Calculated properties

thermal ALD of Mo5Si3 on Si-terminated Mo5Si3(110) from MoH2Cp2, then SiCl4, then H2, doses: 10 Pa for 2 s then 100 Pa for 10 s then 100 Pa for 10 s, with 5 s purges / a mean-field microkinetic model on r2SCAN+rVV10//rev-vdW-DF2 (worse than guessing on published processes) (remark: this model missed its lab check; the model has no sink for the precursor's carbon, so any that stays limits growth; some by-products' volatility is assumed; no growth of Mo5Si3; that may be false, as this functional puts deposition too far uphill) / net Mo growth per cycle (400 °C): 0.00 atoms/nm² / net Si growth per cycle (400 °C): 0.061 atoms/nm²
thermal ALD MoSi2 (substrate: hexagonal MoSi2(10-11), termination: Si, pulse order: MoI4, Si3H8), doses: 10 Pa for 2 s then 100 Pa for 10 s, with 5 s purges / a mean-field microkinetic model on r2SCAN+rVV10//rev-vdW-DF2 (worse than guessing on published processes) (remark: this model missed its lab check; growth from the precursor alone may be false; saturation is unsure, as dense layers rebuild the surface; unlimited, CVD-like growth from an endless supply of gas, with solid MoI2 favoured) / net Mo growth per cycle (400 °C): 500 atoms/nm² / net Si growth per cycle (400 °C): 1000 atoms/nm²
thermal ALD of Mo on Mo(111) from Mo(N(CH3)2)4, then B2H6, doses: 10 Pa for 2 s then 100 Pa for 10 s, with 5 s purges / a mean-field microkinetic model on rev-vdW-DF2 (worse than guessing on published processes) (remark: this model missed its lab check; the model has no sink for the precursor's carbon, so any that stays limits growth; saturation is unsure, as dense layers rebuild the surface; no growth of Mo, with solid BN favoured; that may be false, as this functional puts deposition too far uphill) / net Mo growth per cycle (100 °C): 0.00 atoms/nm²